Computed values

At the r²SCAN level, Ba5Ta24O63(BO3) (P1, No. 1) shows a mass density of 7.85 g/cc, an atomization energy per atom of 7.23 eV atom⁻¹ and a density of states at the Fermi energy of 0.114 per eV per atom.
At the G0W0 with spin-orbit coupling level, AgPt2SeS2 (C2/m, No. 12) shows a calculated electronic band gap of 0.42 eV.